DFT results

crystal & space group & case & method & remark & energy of formation [eV per atom] & lab value \\
\hline
BiSbI₃Br₃ & - & freestanding sheet & PBE & - & -0.7 & - \\
monoclinic ordered Mg₀.₅Zn₀.₅SiO₃ & Cm & - & MACE-MPA-0 (machine-learned potential) & - & -2.6 & - \\
orthorhombic ordered PtGe₀.₅Si₀.₅ & Pmn2₁ & - & PBE & doubtful: it includes the strain energy of another functional's geometry & -0.5 & - \\
monoclinic ordered In₀.₆Ga₀.₄P₀.₆As₀.₄ & Cm & - & PBE & - & -0.3 & - \\
orthorhombic Fe₂CoNi & Pmmm & - & LDA & doubtful: it includes the strain energy of another functional's geometry & 0.0 & - \\
trigonal Au₃AgIn & P3m1 & - & PBE & - & -0.1 & - \\
monoclinic ordered In₀.₅Ga₀.₅N & Cm & - & PBEsol & - & -0.2 & - \\
YSc2N3 & Immm & - & PBE & doubtful: it includes the strain energy of another functional's geometry & -1.8 & - \\
cubic ordered In₀.₂₅Ga₀.₇₅Sb & P4̄3m & - & revTPSS & - & -0.1 & - \\
rhombohedral Mn₂Fe₃Co₃ & R3̄m & - & PBEsol & - & 0.1 & - \\
monoclinic AlBN₂ & Cm & - & MACE-MPA-0 (machine-learned potential) & - & -1.0 & - \\
cubic TlI & Fm3̄m & - & LDA & doubtful: it includes the strain energy of another functional's geometry & -0.7 & TlI (Cmcm): formation enthalpy -123.8 kJ/mol (298 K) \\
ZrTiSe2S2 & Cmmm & - & PBEsol & - & -1.2 & - \\
Ga4Al2As3P3 & P1 & - & PBEsol+D3 & - & -0.4 & - \\
orthorhombic ordered Hf₀.₅Ti₀.₅Ge & Amm2 & - & AM05 & doubtful: it includes the strain energy of another functional's geometry & -0.5 & - \\
tetragonal Ca₄SiI₂Br₂ & P4̄2m & - & PBE & - & -1.1 & - \\